{"compound": "a-In–Ga–Zn–O with cation ratio In:Ga:Zn = 2:1:3", "system": "Zn atom (bonded to 4 O; 3.55 Å from the defect) at an O vacancy (charge +2; the missing O was bonded to 2 Ga and 2 Zn; nearest metals Ga at 1.9 Å, Zn at 2.4 Å, Ga at 2.4 Å, Zn at 2.5 Å and Zn at 3.6 Å)", "method": "HSE06 on r²SCAN geometries", "remark": "such values missed their lab check; a learned potential made the glass; includes a lasting rearrangement of the glass; the sign means little, as η is near 1", "zinc-67 quadrupolar coupling C_Q [MHz]": -24.9}
{"compound": "a-In–Ga–Zn–O with cation ratio In:Ga:Zn = 1:3:2", "system": "Ga atom (neighbours O at 1.83, 1.85, 1.86 and 1.87 Å; nearest metal Ga at 2.81 Å; 2.18 Å from the defect) at an O vacancy (charge +2; the missing O was bonded to 2 Ga and 1 Zn; nearest metals Ga at 2.0 Å, Zn at 2.2 Å, Ga at 2.2 Å, Ga at 2.9 Å and Ga at 2.9 Å)", "method": "DFT (r2SCAN)", "remark": "not checked against measurements; a learned potential made the glass; without the cell's charged background, about 0.2 eV higher per unit of positive charge; with the core hole its sign may differ", "initial-state Ga 1s core-level shift (CLS) from the mean Ga binding energy in the defect-free film [eV]": 0.37, "change in the atom's initial-state Ga 1s binding energy on introducing the defect [eV]": 0.86}
{"compound": "clean β-Ga2O3(010) surface", "system": "C atom (in C6H16NSi; bonded to 3 H and C; one of 4 alike) of reacted SiH3(NiPr2) (split into C6H16NSi (on Ga and O) and H (on Ga)), coverage 0.73 per nm²", "method": "HSE06 ΔSCF on r²SCAN+rVV10 geometries", "remark": "its lab check passed, but had no case like this; the surface is metastable, as it has a lower form; other products may be lower", "C 1s core ionization energy (relative to the vacuum level of the surface with no adsorbate, calibrated using one experimental peak) [eV]": 290.81}
{"compound": "O_i near the a-HfO2/1L-WS2 interface", "system": "0.3 Å into the monolayer WS2 from interface 1, bonded to 3 Hf at charge +1, bonded to 3 Hf at charge -2, Fermi level at the VBM of monolayer WS2, against O2 molecules", "method": "HSE06+D3(BJ)", "remark": "one site in one model; the defect moves or rebonds away from this site; its depth differs with its charge; not checked against measurements", "ΔE_f, charge state +1 [eV]": 0.29}
{"compound": "(0001)-oriented α-Al2O3 with a hydroxylated surface (15.3 bridging OH sites/nm²)", "system": "band of the O-H stretch of weakly hydrogen-bonded OH bonded to two Al and Hf (2 modes per cell) at the reacting site before the step O-H* + (O)2HfCl2* → (O)3HfCl* + HCl (earlier: HfCl4 binds at O-H and loses Cl as HCl, then the grafted group loses Cl as HCl to another O-H), 1.4 nm² cell", "method": "DFT-PBEsol", "remark": "not checked against measurements; rough, from few k-points", "in-plane IR intensity per cell (x + y) [km/mol]": 630}
{"compound": "clean (001)-oriented slab of monoclinic HfO2", "system": "etch step SF6(g) → 2 F (each on 2 Hf) + SF4 (on 1 O), with the surface's O-Hf formed, and Hf-O parted (SF6 breaking its S-F bond), 1.06 nm² cell", "method": "RPBE//r²SCAN+rVV10", "remark": "not checked against measurements; the surface is metastable, as it has a lower form", "adsorption energy of the reactant in the initial state, negative when bound [eV]": 0.40, "reaction energy with the separated reactants as the zero of energy [eV]": -2.21}
{"compound": "the reaction CH3OH* → CH3O* + H* on Mo(321) precovered with 1.2 PhEt per nm²", "system": "1.67 nm² cell, PhEt: ethylbenzene", "method": "optB88-vdW//rev-vdW-DF2", "remark": "the same calculation in rev-vdW-DF2 missed its lab check on clean surfaces' barriers; any barrier to entering the layer is left out", "transition-state energy relative to the gas-phase reactant [eV]": -0.70}
{"compound": "initially bare monoclinic ZrO2(-111), then modified (O replaced by 2 Br: 5.3 per nm²)", "system": "recoil ejection of ZrBr2 from the surface, kick along the outward normal to the group ZrBr2 as a whole, which has 2 Zr-O and 2 Zr-Br bonds to the surface and whose Zr lies 1.93 Å below the highest atom, 1.33 nm² cell at 0 K", "method": "DFT (r2SCAN)", "mean Zr–O anchoring bond length, pre-kick [angstrom]": 2.09, "mean Zr–Br anchoring bond length, pre-kick [angstrom]": 3.10, "mean Zr–Br bond distance within the group prior to the kick [angstrom]": 2.50, "total Bader charge of the group before recoil [e]": 1.23, "Bader charge on the kicked Zr atom before the kick [e]": 2.34, "mean Bader charge on the bonded Br neighbors before the kick [e]": -0.61}
{"compound": "bilayer of a-HfO2 on top of a-InGaZnO4", "system": "In atom (bonded to 4 O at 2.03 to 2.12 Å; 4.8 Å from the defect's centre; 5.6 Å into the amorphous InGaZnO4 from the other interface) at an O vacancy with added 2 H (charge +4; 5.5 Å into the amorphous InGaZnO4 from the interface) in a stack", "method": "PBEsol ΔSCF on HSE06 geometries", "remark": "atoms' shifts narrowly missed their lab check; one small model of the interface; includes a wider rearrangement of the stack; atoms move off their sites; the passivant doesn't stay bonded at the defect", "E_B − ⟨E_B⟩ for In 3d (average taken inside the amorphous InGaZnO4 without the defect) [eV]": 0.87, "initial-state part of ΔE_B(In 3d) w.r.t. the mean E_B of interior sites in amorphous InGaZnO4 with the defect absent [eV]": 0.97, "screening contribution to the In 3d binding-energy shift with respect to the average inside the a-InGaZnO4 without the defect [eV]": -0.10}
{"compound": "Si–N bond cleavage by aqueous HF2⁻ in the silicon nitride cluster model Si(OH)3-NHSiH3", "system": "2 further explicit waters, etchant at 1 mol/L, associative path", "method": "ωB97M-V/SMD//B3LYP-D4", "remark": "this method missed its lab check; ωB97M-V's Si-N barriers are far below those from measured etch rates", "electronic part (gas phase) of the Gibbs activation barrier at 25 °C [kJ mol⁻¹]": -21.7, "implicit solvation contribution to the free energy barrier at 25 °C [kJ mol⁻¹]": 16.7, "ΔZPVE term in ΔG‡ (25 °C) [kJ mol⁻¹]": 6.7, "thermal enthalpy contribution to ΔG‡ at 25 °C [kJ mol⁻¹]": -3.9, "−TΔS contribution to ΔG‡ at 25 °C [kJ mol⁻¹]": 56.8}
{"compound": "RuCp2 adsorbed on bare tetragonal SrTiO3(001), SrO-ended", "system": "coverage 0.83 per nm², intact", "method": "r²SCAN+rVV10", "remark": "the real surface's reconstruction is left out", "total Bader charge summed over the adsorbate atoms, net of nuclear charge [e]": -0.10, "change in vacuum level on adsorption [eV]": 0.08}
{"compound": "added Ni atom in a-Ta3N5", "system": "charge 0, mean over cells", "method": "PBEsol on r²SCAN geometries", "remark": "not checked against measurements; a learned potential made the glass; charge or spin leaves the guest in some cells; an electronic state is unsure", "migration barrier over 10 Å from the lowest-energy site [eV]": 1.45}
{"compound": "silicon (Si)", "space_group": "Fd-3m", "system": "S on Si's site at the perfect screw dislocation, Burgers vector 1/2⟨110⟩, line along ⟨110⟩, core structure: glide set, reconstructed with a double period, one defect per 15.4 Å of line", "method": "HSE06 on r²SCAN geometries", "remark": "the same calculation in r2SCAN missed its lab check; the clean core has a lower form, which was corrected for", "E_b to the dislocation (E_b > 0 attractive), E_F − E_VBM = 0.22 eV [eV]": 0.96, "E_b to the dislocation (E_b > 0 attractive), E_F − E_VBM = 0.95 eV [eV]": 1.73}
{"compound": "hexagonal La2O3(0001) hydroxylated to 10.0 OH/nm²", "system": "reaction O-H* + ZnEt2 → O-ZnEt* + C2H6 (first ligand exchange), 1.20 nm² cell", "method": "rev-vdW-DF2//r²SCAN+rVV10", "remark": "not checked against measurements", "ΔE_ads before reaction (negative if bound) [eV]": -0.83, "ΔE_rxn from the separated reactants to the separated products [eV]": -1.41, "energy of the adsorbed products relative to the separated reactants, before desorption [eV]": -1.70, "desorption energy E_des (gaseous product) [eV]": 0.29}
{"compound": "Ru(PF3)5(a) → Ru(PF3)4(a) + PF3(a) on hydrogen-precovered ruthenium (0001) at 7.5 H nm⁻²", "system": "1.59 nm² cell", "method": "RPBE//rev-vdW-DF2", "remark": "the barrier may be too high, as the path starts above the reactants' lowest state; no saddle was found on the path; the clean surface's value is doubtful", "adsorbate-induced change in the proposed pathway's maximum energy with respect to the clean surface (gas reference) [eV]": 0.80}
{"compound": "SiF2CH3* dissociation into CH3* and SiF2* on the Si/Ti-terminated Ti5Si3(0001) surface", "method": "RPBE//rev-vdW-DF2", "remark": "the program warned about an electronic state", "activation energy from the adsorbed reactant [eV]": 1.61}
{"compound": "H interstitial in an amorphous In-Sb mixed oxide (In:Sb = 5:1 by moles of metal)", "system": "charge +1, as a hydroxyl whose O is bonded to Sb at 2.01 Å, In at 2.23 Å, with the next O 1.79 Å from H", "method": "DFT (r2SCAN)", "remark": "a learned potential made the glass; this method's wavenumbers just missed their lab check", "O-H stretching frequency in the harmonic approximation [1/cm]": 3218, "interatomic distance of the O–H bond [angstrom]": 0.989, "q_Bader(H) [e]": 0.61}
{"compound": "cubic yttrium oxide", "system": "oxygen–zirconium defect pair (O_{i}–Zr_{Y}), charge 0, spin 1/2, on the Y site with 6 O at a mean 2.28 Å, about C1 symmetry", "method": "r²SCAN on HSE06 geometries", "remark": "this charge is never the stable one", "net unpaired spin on all oxygen atoms combined [electrons]": 1.01, "net unpaired spin on all yttrium atoms combined [electrons]": 0.00, "net unpaired spin on all zirconium atoms combined [electrons]": -0.02}
{"compound": "gallium zinc oxide (amorphous, 1 Ga per 1 Zn)", "system": "14 O atoms (those within 4 Å of the defect) at an O vacancy holding one H (charge -1; as H on metal; the missing O was bonded to 2 Ga and 2 Zn; nearest metals Ga at 1.1 Å, Ga at 1.7 Å, Zn at 2.3 Å, Zn at 2.4 Å and Zn at 3.5 Å)", "method": "DFT (r2SCAN)", "remark": "not checked against measurements; a learned potential made the glass; metals trap two of the electrons; without the cell's charged background, about 0.2 eV higher per unit of positive charge", "average O 1s XPS binding-energy shift (initial-state approximation, referenced to the same atoms without the defect) [eV]": -0.01}
{"compound": "cobalt disilicide (CoSi2)", "space_group": "Fm-3m", "system": "cleavage through a sheet of Ta on Co sites in the (111) plane, fluorite-type structure, 2.05 Ta per nm² or 1 per 4 primitive cells of the plane, neutral cell, cut between atomic planes 1.53 Å apart, with Si outermost on both sides", "method": "PBEsol on rescaled r²SCAN geometries", "remark": "not checked against measurements", "rigid ΔW_sep per Ta atom (doped minus pure crystal) [eV]": -0.36, "σ_max of the rigid traction–separation curve (estimated at the r²SCAN peak position) [GPa]": 28.5, "relative change in peak traction compared with the pure crystal, estimated at the r2SCAN peak opening [%]": -2.3}
{"compound": "amorphous In-Ga-Zn oxide (In:Ga:Zn = 10:1:1)", "system": "In atom (with a share of the trapped electrons; neighbours O at 2.12, 2.12 and 2.14 Å; nearest metal Ga at 2.69 Å; 2.64 Å from the defect) at interstitial H (charge -1; as a hydroxyl; nearest metals In at 2.6 Å, In at 2.6 Å, In at 2.8 Å, In at 2.9 Å and Zn at 2.9 Å)", "method": "HSE06 on r²SCAN geometries", "remark": "such values missed their lab check, which had only other elements; a learned potential made the glass; metals trap two of the electrons, and in HSE06 such forms are almost never as stable as charge +1; includes a lasting rearrangement of the glass", "¹¹⁵In quadrupolar coupling constant C_Q [MHz]": 262, "quadrupolar asymmetry parameter η_Q": 0.70}
{"compound": "pristine TiN(100)", "system": "ordered monolayer of the sulfonic acid C10H5F17O3S (R-SO3H → RSO3* + ½ H2, R = 1H,1H,2H,2H-perfluorodecyl), 3.74 molecules per nm², 2 per cell", "method": "rev-vdW-DF2", "tail gauche bond count [per cell]": 1, "mean count of surface attachment bonds [per molecule]": 2, "average O–Ti bond length (molecule–surface) [angstrom]": 2.10}
{"compound": "aluminum nitride (AlN)", "system": "nitrogen-site sulfur, charge 0, spin 1/2, about Cs symmetry", "method": "PBEsol on HSE06 geometries", "net unpaired spin on all aluminum atoms combined [electrons]": 0.61, "net unpaired spin on all nitrogen atoms combined [electrons]": 0.39, "net unpaired spin on all sulfur atoms combined [electrons]": 0.00}
{"compound": "gas-phase reaction MoO2(acac)2 + cyclo[NHSiH2NHSiH2] → MoO(cyclo[NSiH2NHSiH2])(acac)2(OH)", "system": "second reactant: a molecular model of a silazane ring of two Si; surface modeled: silicon nitride; acac: acetylacetonate", "method": "ωB97X-D3(BJ)", "remark": "a structure keeps a stray imaginary mode", "ΔS‡ (298 K, 1 bar, singlet path, vs. separated reactants) [J/(mol K)]": -198.3, "ZPE(TS) − ΣZPE(isolated reactants) for the singlet path [kJ mol⁻¹]": -4.2}
{"compound": "ScAl7N8", "space_group": "Cm", "system": "scandium-site vanadium, an ordered alloy", "method": "r²SCAN with HSE06 band edges", "remark": "such peaks were too low in GaN; this method missed its lab check on levels", "emission peak energy for radiative hole capture in charge state 0 [eV]": 2.21}
{"compound": "zero-bias junction of w-AlN(0001) with Ti-terminated TiN(111) on both sides", "system": "8 cation planes thick, rock-salt TiN strained to fit the film, abrupt single-domain model, with 1/3 N added for each outermost cation at its top interface, polarized away from the top interface", "method": "RPBE on r²SCAN+rVV10 geometries", "remark": "not checked against measurements; includes any change in the interface's reconstruction", "formation energy with respect to the stoichiometric interface and N2 at 0 K, without corrections [eV per N added]": 1.30}
{"compound": "bare Cu(100)", "system": "C atom (bonded to O and 2 C, and to Cu of the surface; one of 2 alike) of intact adsorbed acetylacetone (enol), coverage 0.99 per nm²", "method": "r²SCAN+rVV10", "C-O bond distance [angstrom]": 1.42, "shortest C–C bond length [angstrom]": 1.45, "upper end of the C–C bond-length range [angstrom]": 1.51, "adsorbate–surface C–Cu bond length [angstrom]": 2.06, "vertical distance above the highest heavy atom of the adsorbate-free surface [angstrom]": 2.0}
{"compound": "aqueous cleavage of the Si-N bond of Si(OPO(OH)2)(OH)2-NHSiH3 (a cluster model of nitride in phosphoric acid) by HO2⁻ (keeping its O-O bond)", "system": "3 further explicit waters, etchant at 1 mol/L, associative path", "method": "ωB97M-V/SMD//B3LYP-D4", "remark": "this method missed its lab check; ωB97M-V's Si-N barriers are far below those from measured etch rates", "Gibbs free energy barrier at 25 °C (largest rise from the reactants or any preceding minimum) [kJ mol⁻¹]": 56.1, "log10 of the pseudo-first-order Eyring rate constant per bond in s⁻¹ at 25 °C and 1 mol/L etchant": 3.0}
{"compound": "o-Hf0.5Zr0.5O2(100) on a-SiO2", "system": "Zr atom (bonded to 6 O at 2.05 to 2.22 Å and 1 Cl at 2.40 Å; bonded to the added Cl; 1.7 Å into the orthorhombic Hf0.5Zr0.5O2 from the interface) at an O vacancy with added Cl (charge +1; 0.6 Å into the orthorhombic Hf0.5Zr0.5O2 from the interface) in a stack", "method": "PBEsol ΔSCF on HSE06 geometries", "remark": "atoms' shifts narrowly missed their lab check; one small model of the interface; the alloy is an ordered stand-in", "Zr 3d CLS referenced to the mean line inside the orthorhombic Hf0.5Zr0.5O2 without the defect [eV]": 0.05, "Zr 3d shift, initial-state part, relative to the mean line inside the defect-free orthorhombic Hf0.5Zr0.5O2 [eV]": 0.03, "Zr 3d final-state shift relative to the mean line of the defect-free orthorhombic Hf0.5Zr0.5O2 interior [eV]": 0.02}
{"compound": "gallium zinc oxide (amorphous, 2 Ga per 1 Zn)", "system": "Zn atom (with a share of the trapped electrons; neighbours O at 2.03, 2.06 and 2.44 Å; nearest metal Ga at 2.43 Å; 1.74 Å from the defect) at an O vacancy (charge 0; the missing O was bonded to 2 Ga and 1 Zn; nearest metals Ga at 1.7 Å, Zn at 1.7 Å, Ga at 2.4 Å, Ga at 3.2 Å and Ga at 3.5 Å)", "method": "LAK ΔSCF on r²SCAN geometries", "remark": "not checked against measurements; a learned potential made the glass", "XPS chemical shift ΔE_b of the Zn 2p level relative to its mean in the defect-free film [eV]": 0.39}
{"compound": "CH3 on Al/Sc-terminated Al3Sc(111) + 2.5 Me-amd/nm² precoverage", "system": "2.03 nm² cell, Me-amd: N,N'-dimethylacetamidinate", "method": "rev-vdW-DF2", "remark": "this method missed its lab check on clean surfaces", "E_ads (negative if bound) [eV]": -1.99}
{"compound": "the reactant complex of the gas-phase silylation CoCl2 + SiHCl3 → Co(SiCl3)Cl + HCl", "system": "quartet", "method": "ωB97M-V//ωB97X-D3(BJ)", "remark": "not checked against measurements", "H_rel (298 K, separated reactants as zero) [kJ mol⁻¹]": -27.8}